First-principles data

Crystal; Space group; Case; Method; Remark; Result
Ga2AlP2As; P3m1; -; DFT (PBE); -; electron band mass 0.10 m0
GaInAsSb; R3m, #160; -; optB86b-vdW; -; volume 29.3 Å^3/atom
Sb4Se3S3; -; sheet; DFT (PBEsol); -; E_f -0.16 eV/atom
Sn2Ge3Se5; C2/m; -; PBE+rVV10L; doubtful: it includes the strain energy of another functional's geometry; E_f -0.32 eV/atom
ScInB2O6; R-3, #148; +2.4% uniaxial strain along [1-100], other dimensions held; DFT (PBEsol); -; "avg. NN distance rNN 1.542 Å; minimum first-shell coordination distance d_min of In 2.189 Å; longest center-to-vertex distance in the In coordination polyhedron 2.220 Å"
Sr3HfZrO7; I4mm, #107; -; DFT (PBE); -; calculated bandgap 3.21 eV
GaAl3O6; Cm; -0.75% biaxial strain in the (001) plane; DFT (PBEsol); -; "lattice parameter a 11.87 Å; lattice parameter b 2.938 Å; cell parameter along the c axis 5.705 Å; mass density 4.240 g/cm³; avg. NN distance rNN 1.798 Å; minimum first-shell coordination distance d_min of O 1.760 Å"
WPO5; P4/nmm; -; DFT (PBEsol); -; "mass density 6.096 g/cm³; avg. NN distance rNN 1.643 Å; lattice parameter a 6.476 Å; cell parameter along the c axis 3.830 Å; average distance from the W site to its first coordination shell 1.906 Å"
ScIn2P2As; P-6m2, #187; -; r2SCAN+D3(BJ); -; volume 27.6 Å^3/atom
ZrMo3N4; Cmmm; -; r2SCAN+SOC; -; volume 10.5 Å^3/atom
Li3Cd; Fm-3m, #225; +1.5% uniaxial strain along [111]; DFT-LDA; -; volume 16.5 Å^3/atom
AuCdSb; F-43m; -; DFT-LDA; -; lowest optical phonon frequency at Γ (imaginary shown as negative) 117.8 cm-1